crystal	space group	case	method	remark	result
TaSbO5	Pm	-	MACE-MPA-0 (machine-learned potential)	doubtful	bulk modulus B 183 GPa
V3PdCu3In	P4mm	-	PET-MAD-S 1.6 (machine-learned potential)	-	bulk modulus B 140 GPa
CuAu-I ordered Ga0.5In0.5As	-	under an applied pressure of 1.5 GPa	r2SCAN	-	volume per atom 25.0 Å3/atom
molybdenum monocarbide	P63/mmc	using the MoN cell parameters	WC	-	DOS within ~0.4 eV of EF 0.351 states/eV per atom
MgNiO2	C2/m	-	WC+U	-	magnetic moment 0.50 μB per atom
Ba2LaTaO6	C2/m	-	PBE	doubtful	CBM effective mass 0.78 mₑ
Ca2CoAg	P4/mmm	-1% biaxial strain in the (001) plane	revPBE	-	magnetic moment 0.21 μB per atom
Ga5AlN6	P31m	+1% uniaxial strain along [11-20]	HSE06@PBE	-	theoretical electronic band gap 3.26 eV